Computed values

| formula | system | method | remark | result |
|---|---|---|---|---|
| Sn + La system (two neutral atoms in free space) | lowest-lying state found, central collision (b = 0), energy in the centre-of-mass frame | scalar-relativistic LDA | not checked against measurements | distance of closest approach (at 1000 eV) 0.737 Å; distance of closest approach (at 3000 eV) 0.533 Å |
| Rh + Re system (two neutral atoms in free space) | lowest-lying state found, central collision (b = 0), energy in the centre-of-mass frame | scalar-relativistic PBE0 | not checked against measurements; lacks spin-orbit coupling, which matters here | distance of closest approach (at 1 eV) 1.793 Å; distance of closest approach (at 3 eV) 1.713 Å; distance of closest approach (at 10 eV) 1.563 Å; distance of closest approach (at 30 eV) 1.389 Å; distance of closest approach (at 100 eV) 1.166 Å |
| Nb + Sb system (two neutral atoms in free space) | lowest-lying state found, central collision (b = 0), energy in the centre-of-mass frame | scalar-relativistic MP2 | not checked against measurements | distance of closest approach (at 1 eV) 1.992 Å; distance of closest approach (at 3 eV) 1.914 Å; distance of closest approach (at 10 eV) 1.747 Å; distance of closest approach (at 30 eV) 1.517 Å; distance of closest approach (at 100 eV) 1.221 Å; distance of closest approach (at 300 eV) 0.951 Å |
| an isolated pair of neutral Os and Au atoms | lowest electronic state found, head-on collision, by centre-of-mass energy | scalar-relativistic MP2 | not checked against measurements; lacks spin-orbit coupling, which matters here; less sure, as one determinant describes the pair poorly | distance of closest approach (at 1 eV) 2.006 Å; distance of closest approach (at 3 eV) 1.908 Å |
| an isolated pair of neutral Al and Y atoms | lowest electronic state found, head-on collision, by centre-of-mass energy | scalar-relativistic CCSD(T) | not checked against measurements | distance of closest approach (at 1 eV) 2.148 Å; distance of closest approach (at 3 eV) 1.936 Å; distance of closest approach (at 10 eV) 1.616 Å; distance of closest approach (at 30 eV) 1.329 Å; distance of closest approach (at 100 eV) 1.021 Å; distance of closest approach (at 300 eV) 0.735 Å |
| an isolated pair of neutral Li and Te atoms | lowest electronic state found, head-on collision, by centre-of-mass energy | scalar-relativistic PBE0 | not checked against measurements | distance of closest approach (at 1 eV) 1.712 Å; distance of closest approach (at 3 eV) 1.578 Å; distance of closest approach (at 10 eV) 1.331 Å; distance of closest approach (at 30 eV) 1.045 Å; distance of closest approach (at 100 eV) 0.765 Å; distance of closest approach (at 300 eV) 0.542 Å |
| an isolated pair of neutral He and Na atoms | lowest electronic state found, head-on collision, by centre-of-mass energy | scalar-relativistic LDA | not checked against measurements | distance of closest approach (at 1000 eV) 0.146 Å; distance of closest approach (at 3000 eV) 0.0699 Å |
| Si + Xe system (two neutral atoms in free space) | lowest-lying state found, central collision (b = 0), energy in the centre-of-mass frame | scalar-relativistic PBE0 | not checked against measurements | distance of closest approach (at 1000 eV) 0.565 Å; distance of closest approach (at 3000 eV) 0.378 Å |
| Rb + Tl system (two neutral atoms in free space) | lowest-lying state found, central collision (b = 0), energy in the centre-of-mass frame | scalar-relativistic CCSD(T) | not checked against measurements | distance of closest approach (at 300 eV) 0.977 Å; distance of closest approach (at 1000 eV) 0.724 Å; distance of closest approach (at 3000 eV) 0.526 Å |
| Ru + Rh system (two neutral atoms in free space) | lowest-lying state found, central collision (b = 0), energy in the centre-of-mass frame | scalar-relativistic LDA | not checked against measurements | distance of closest approach (at 1000 eV) 0.688 Å; distance of closest approach (at 3000 eV) 0.4901 Å |
| Co + Cs system (two neutral atoms in free space) | lowest-lying state found, central collision (b = 0), energy in the centre-of-mass frame | scalar-relativistic LDA | not checked against measurements | distance of closest approach (at 1 eV) 1.784 Å; distance of closest approach (at 3 eV) 1.689 Å; distance of closest approach (at 10 eV) 1.524 Å; distance of closest approach (at 30 eV) 1.323 Å; distance of closest approach (at 100 eV) 1.078 Å; distance of closest approach (at 300 eV) 0.860 Å |
| an isolated pair of neutral Mn and Ga atoms | lowest electronic state found, head-on collision, by centre-of-mass energy | scalar-relativistic MP2 | not checked against measurements; less sure, as one determinant describes the pair poorly | distance of closest approach (at 30 eV) 1.245 Å |
| Ne + Tl system (two neutral atoms in free space) | lowest-lying state found, central collision (b = 0), energy in the centre-of-mass frame | scalar-relativistic ωB97M-V | not checked against measurements | distance of closest approach (at 300 eV) 0.765 Å; distance of closest approach (at 1000 eV) 0.537 Å; distance of closest approach (at 3000 eV) 0.3665 Å |
| an isolated pair of neutral In and Hf atoms | lowest electronic state found, head-on collision, by centre-of-mass energy | scalar-relativistic PBE0 | not checked against measurements; lacks spin-orbit coupling, which matters here | distance of closest approach (at 1 eV) 2.195 Å; distance of closest approach (at 3 eV) 2.050 Å; distance of closest approach (at 10 eV) 1.803 Å; distance of closest approach (at 30 eV) 1.531 Å; distance of closest approach (at 100 eV) 1.226 Å |
| Sc + I system (two neutral atoms in free space) | lowest-lying state found, central collision (b = 0), energy in the centre-of-mass frame | scalar-relativistic r²SCAN | not checked against measurements | distance of closest approach (at 1 eV) 1.987 Å; distance of closest approach (at 3 eV) 1.903 Å; distance of closest approach (at 10 eV) 1.723 Å; distance of closest approach (at 30 eV) 1.474 Å; distance of closest approach (at 100 eV) 1.156 Å; distance of closest approach (at 300 eV) 0.871 Å |
| Si + Ga system (two neutral atoms in free space) | lowest-lying state found, central collision (b = 0), energy in the centre-of-mass frame | scalar-relativistic CCSD(T) | not checked against measurements | distance of closest approach (at 3000 eV) 0.3152 Å |
| S + Xe system (two neutral atoms in free space) | lowest-lying state found, central collision (b = 0), energy in the centre-of-mass frame | scalar-relativistic MP2 | not checked against measurements | distance of closest approach (at 1000 eV) 0.587 Å |
| Be + Mo system (two neutral atoms in free space) | lowest-lying state found, central collision (b = 0), energy in the centre-of-mass frame | scalar-relativistic ωB97M-V | not checked against measurements | distance of closest approach (at 1 eV) 1.810 Å; distance of closest approach (at 3 eV) 1.584 Å; distance of closest approach (at 10 eV) 1.271 Å; distance of closest approach (at 30 eV) 1.011 Å; distance of closest approach (at 100 eV) 0.763 Å; distance of closest approach (at 300 eV) 0.544 Å |
| an isolated pair of neutral S and Ba atoms | lowest electronic state found, head-on collision, by centre-of-mass energy | scalar-relativistic LDA | not checked against measurements | distance of closest approach (at 1000 eV) 0.582 Å; distance of closest approach (at 3000 eV) 0.3935 Å |
| Br + Tl system (two neutral atoms in free space) | lowest-lying state found, central collision (b = 0), energy in the centre-of-mass frame | scalar-relativistic PBE0 | not checked against measurements | distance of closest approach (at 300 eV) 0.957 Å; distance of closest approach (at 1000 eV) 0.710 Å; distance of closest approach (at 3000 eV) 0.517 Å |
| Kr + Tl system (two neutral atoms in free space) | lowest-lying state found, central collision (b = 0), energy in the centre-of-mass frame | scalar-relativistic Hartree-Fock | not checked against measurements | distance of closest approach (at 300 eV) 0.972 Å; distance of closest approach (at 1000 eV) 0.719 Å; distance of closest approach (at 3000 eV) 0.522 Å |
| Be + O system (two neutral atoms in free space) | lowest-lying state found, central collision (b = 0), energy in the centre-of-mass frame | scalar-relativistic PBE0 | not checked against measurements | distance of closest approach (at 1 eV) 0.989 Å; distance of closest approach (at 3 eV) 0.952 Å; distance of closest approach (at 10 eV) 0.863 Å; distance of closest approach (at 30 eV) 0.725 Å; distance of closest approach (at 100 eV) 0.4998 Å; distance of closest approach (at 300 eV) 0.3169 Å |
| In + Pt system (two neutral atoms in free space) | lowest-lying state found, central collision (b = 0), energy in the centre-of-mass frame | scalar-relativistic r²SCAN | not checked against measurements | distance of closest approach (at 1000 eV) 0.753 Å; distance of closest approach (at 3000 eV) 0.555 Å |
| V + La system (two neutral atoms in free space) | lowest-lying state found, central collision (b = 0), energy in the centre-of-mass frame | scalar-relativistic r²SCAN | not checked against measurements | distance of closest approach (at 300 eV) 0.855 Å; distance of closest approach (at 1000 eV) 0.612 Å; distance of closest approach (at 3000 eV) 0.4381 Å |
| He + Al system (two neutral atoms in free space) | lowest-lying state found, central collision (b = 0), energy in the centre-of-mass frame | scalar-relativistic LDA | not checked against measurements | distance of closest approach (at 1 eV) 1.601 Å; distance of closest approach (at 3 eV) 1.285 Å; distance of closest approach (at 10 eV) 0.995 Å; distance of closest approach (at 30 eV) 0.760 Å; distance of closest approach (at 100 eV) 0.512 Å; distance of closest approach (at 300 eV) 0.3005 Å |
| He + Zr system (two neutral atoms in free space) | lowest-lying state found, central collision (b = 0), energy in the centre-of-mass frame | scalar-relativistic Hartree-Fock | not checked against measurements | distance of closest approach (at 1 eV) 1.735 Å; distance of closest approach (at 3 eV) 1.481 Å; distance of closest approach (at 10 eV) 1.201 Å; distance of closest approach (at 30 eV) 0.924 Å; distance of closest approach (at 100 eV) 0.644 Å; distance of closest approach (at 300 eV) 0.4421 Å |
| an isolated pair of neutral Se and Zr atoms | lowest electronic state found, head-on collision, by centre-of-mass energy | scalar-relativistic MP2 | not checked against measurements | distance of closest approach (at 1 eV) 1.768 Å; distance of closest approach (at 3 eV) 1.717 Å; distance of closest approach (at 10 eV) 1.595 Å; distance of closest approach (at 30 eV) 1.404 Å; distance of closest approach (at 300 eV) 0.864 Å; distance of closest approach (at 1000 eV) 0.622 Å |
| an isolated pair of neutral K and Zn atoms | lowest electronic state found, head-on collision, by centre-of-mass energy | scalar-relativistic ωB97M-V | not checked against measurements | distance of closest approach (at 1000 eV) 0.514 Å; distance of closest approach (at 3000 eV) 0.3426 Å |
| As + Ru system (two neutral atoms in free space) | lowest-lying state found, central collision (b = 0), energy in the centre-of-mass frame | scalar-relativistic MP2 | not checked against measurements | distance of closest approach (at 1 eV) 1.688 Å; distance of closest approach (at 3 eV) 1.637 Å; distance of closest approach (at 30 eV) 1.335 Å; distance of closest approach (at 100 eV) 1.100 Å; distance of closest approach (at 300 eV) 0.865 Å; distance of closest approach (at 1000 eV) 0.625 Å |
| Ne + Ni system (two neutral atoms in free space) | lowest-lying state found, central collision (b = 0), energy in the centre-of-mass frame | scalar-relativistic MP2 | not checked against measurements | distance of closest approach (at 3000 eV) 0.2655 Å |
| an isolated pair of neutral He and Sn atoms | lowest electronic state found, head-on collision, by centre-of-mass energy | scalar-relativistic MP2 | not checked against measurements | distance of closest approach (at 1000 eV) 0.2832 Å; distance of closest approach (at 3000 eV) 0.1605 Å |
| an isolated pair of neutral C and Pb atoms | lowest electronic state found, head-on collision, by centre-of-mass energy | scalar-relativistic CCSD(T) | not checked against measurements; lacks spin-orbit coupling, which matters here | distance of closest approach (at 1 eV) 1.580 Å; distance of closest approach (at 3 eV) 1.502 Å; distance of closest approach (at 10 eV) 1.347 Å; distance of closest approach (at 30 eV) 1.147 Å; distance of closest approach (at 100 eV) 0.895 Å |